DFT results

- Si2GeSn in Fmm2, (010) surface, 14.5 Å film, hydrogen-capped: PBEsol surface energy referenced to the bulk and molecular H2 0.291 J/m^2
- orthorhombic ordered AgTe0.5SSe0.5 in No. 36: r²SCAN electron effective mass 1.10 m_e
- tetragonal MgMn2Rh3 intermetallic in No. 123: HSE06 N(E) within ~0.4 eV of EF 0.578 states/eV per atom, spin polarisation near the Fermi level 34.75 %, max. atomic spin moment ms 4.212 Bohr magnetons
- monoclinic ordered LaCuAl1.5Ga1.5 in No. 5: r²SCAN computed electronic band gap 0.00 eV
- TaNb2 in Cmmm, (010) surface, 20.8 Å film: LDA work function 4.84 eV
- triclinic ordered Hf0.5Zr0.5NbN2 in No. 2: OFR2 N(E) within ~0.4 eV of EF 0.270 states/eV per atom
- trigonal Ta4Nb4CN3 in No. 156: rev-vdW-DF2 N(E) within ~0.4 eV of EF 0.409 states/eV per atom
- monoclinic PbGe2Br6 in No. 12, freestanding sheet, 2-layer stack: r²SCAN electron effective mass 0.31 m_e
- tetragonal TiPt2Al intermetallic in No. 123, (1 1 0) slab, 6.0 Å thin film: r²SCAN mean nearest-neighbor separation 2.614 Å, slab thickness d between the centres of the outermost atoms 4.372 Å, min. internuclear distance 2.528 Å
- A15 Nb3Sn in Pm-3n, Li substituting for Nb, 1 in 24: PET-MAD-S 1.6 (machine-learned potential) ΔE_sub 0.98 eV
- monoclinic ordered Ge0.25Si0.75 in No. 6, neutral V_Si defect (site 10 of 12), simulation box of 32 atoms: r²SCAN computed E_LUMO − E_HOMO 0.000 eV
- orthorhombic silicon(IV) oxide (SiO2) in No. 72, Ag_Si defect (site 1 of 2), 1 in every 18 substituted: r²SCAN a-axis lattice constant 4.968 Å, b lattice parameter 11.05 Å, cell length c 8.608 Å, mean distance between the dopant and its 4 nearest neighbours 1.979 Å, relative change in volume per atom 1.337 %
- orthorhombic Cu2Ga6As3PTe4 in No. 42: LDA (remark: doubtful: it includes the strain energy of another functional's geometry) enthalpy of formation -0.22 eV/atom
- monoclinic Fe2Ni3 intermetallic in No. 12: HSE06 computed electronic band gap 0.00 eV
- rhombohedral ordered Hg0.2Zn0.8S0.4Te0.6 in No. 160: PBEsol (remark: without LO-TO splitting) maximum zone-center phonon frequency (no LO-TO splitting) 318 cm-1
- Zr2AlSi2 in Immm, (100) surface, 7.7 Å film: r2SCAN+SOC N(E) within ~0.2 eV of EF 0.496 states/eV per atom